Computed values

orthorhombic La-Co-Al-Ga compound LaCoAlGa (No. 36); vdW-DF-cx; DOS near E_F (about ±0.2 eV) 0.482 states/eV per atom
tetragonal Hf-Ti-Nb-Sn compound HfTiNbSn (No. 99); DFT-r2SCAN; DOS near E_F (about ±0.2 eV) 0.654 states/eV per atom; average Fermi velocity 3.951 10⁵ m/s
trigonal SnV2S5Te (No. 156), (0001) in-plane biaxial strain of +1.5%; rev-vdW-DF2; DOS near E_F (about ±0.2 eV) 0.547 states/eV per atom; spin polarisation of the electronic states near the Fermi level -47.76 %; maximum site-projected spin moment 0.714 μ_B; ΔE vs. the undeformed cell 4.508 meV per atom; avg. in-plane stress (+ = tension) 2.445 GPa
A15 Ti3Ir; HSEsol; DOS near E_F (about ±0.2 eV) 0.810 states/eV per atom
tetragonal cobalt nitride (Co3N2) (No. 139); DFT-r2SCAN; DOS near E_F (about ±0.2 eV) 0.169 states/eV per atom; spin polarisation of the electronic states near the Fermi level 23.61 %; maximum site-projected spin moment 1.205 μ_B
CuInSn (R-3m); DFT (LDA); DOS near E_F (about ±0.2 eV) 0.421 states/eV per atom
tetragonal Au-Cu compound AuCu3 (No. 139), uniaxial strain ε = +4.5% along [001]; SCAN; DOS near E_F (about ±0.2 eV) 0.270 states/eV per atom; average Fermi velocity 10.69 10⁵ m/s
orthorhombic Fe-Pd-Ni compound Fe2Pd3Ni3 (No. 47), (001) in-plane biaxial strain of -1%; DFT (LDA); DOS near E_F (about ±0.2 eV) 0.866 states/eV per atom; spin polarisation of the electronic states near the Fermi level -62.42 %; maximum site-projected spin moment 2.995 μ_B; magnetocrystalline anisotropy K per atom (K > 0 for an easy axis) 0.036 meV per atom; magneto-crystalline anisotropy energy (MAE) per volume (positive values favour an easy axis) 0.483 MJ/m³; local orbital moment on the most magnetic species 0.063 μ_B
tetragonal Ir-Pt compound Ir3Pt5 (No. 123); r2SCAN+rVV10 (remark: doubtful); DOS near E_F (about ±0.2 eV) 1.553 states/eV per atom
cubic Nb-Pt compound NbPt3 (No. 221), uniaxial strain ε = +1.5% along [001]; DFT (LDA); DOS near E_F (about ±0.2 eV) 1.372 states/eV per atom; average Fermi velocity 2.485 10⁵ m/s
Hf4AuGeC2 (P-6m2); rev-vdW-DF2; DOS near E_F (about ±0.2 eV) 0.448 states/eV per atom
RuMo3 (P21/m), at 12 GPa; SCAN; DOS near E_F (about ±0.2 eV) 0.806 states/eV per atom
tetragonal strontium gold copper germanide (SrAuCuGe2) (No. 119); DFT-r2SCAN; DOS near E_F (about ±0.2 eV) 0.302 states/eV per atom
rhombohedral zinc silicon nitride (No. 166), at the lattice parameters of ZnCN2; DFT-PBEsol; DOS near E_F (about ±0.2 eV) 0.155 states/eV per atom; average Fermi velocity 3.276 10⁵ m/s
hexagonal cobalt rhenium arsenide (CoReAs2) (No. 194); HSE12s (remark: doubtful: it relaxed to a cell whose proportions differ from the given one's by over 8%); DOS near E_F (about ±0.2 eV) 0.277 states/eV per atom; arithmetic mean of the Voigt and Reuss shear moduli 78.40 GPa; Hill Young's modulus E_H 207.3 GPa; elastic tensor component C11 248.2 GPa; elastic tensor component C12 151.9 GPa; elastic tensor component C13 168.7 GPa
Zr2NiPt (Pmc21); DFT-HSE06; DOS near E_F (about ±0.2 eV) 0.523 states/eV per atom